Simulation summary

We ran PET-MAD-S 1.6 (machine-learned potential) on gallium on the indium site (next to 2 Ir) in BaIrIn$_4$ in Pmma (1-in-16 replacement) and found that its energy of substitution is -0.32 eV.

We ran HISS on chlorine on the oxygen site in GaPOS$_3$ in P1 (16.7% Cl doping) and found that its computed widest DOS gap near the Fermi level E$_F$ is 2.070 eV, its computed HOMO-LUMO energy gap ΔE$_{HL}$ is 2.070 eV, its net spin magnetisation per cell is 1 μ_B and its maximum spin magnetic moment on a single atom is 0.282 μ_B.

We ran HISS+SOC on LaYSc$_2$O$_6$ (110) in Pmn2$_1$ (film 9.3 angstroms in thickness) and found that its electron affinity χ is 1.14 eV.

When the (110) surface of MnRhNiGa in F-43m (8.3 Å film) is calculated with PBEsol+DMFT, the maximum long-time d-shell magnetic moment in the paramagnetic phase is 4.000 μ_B and the maximum equal-time d-shell moment is 4.088 μ_B.

We ran r²SCAN+SOC on BaCaSn (010) in Pnma (film 7.9 angstroms in thickness) (remark: doubtful: it includes the strain energy of another functional's geometry) and found that its surface energy per unit area is 0.72 J m⁻².

We ran HSE06 on nickel on the platinum site in Sr$_5$Pt$_2$Sn in Fmmm (1-in-8 replacement) and found that its energy of substitution is 2.14 eV.

When S substituting for N (site 1 of 2) in Ti8CN3 in P-4m2 (1 in 6) is calculated with LDA, the electronic density of states near the Fermi level (within about 0.4 eV) is 0.572 states/eV per atom.

When Ni$_3$Si$_4$ (001) in C2/m (film 4.5 angstroms in thickness) is calculated with r²SCAN+rVV10, the electronic density of states near the Fermi level (within about 0.2 eV) is 0.574 states/eV per atom.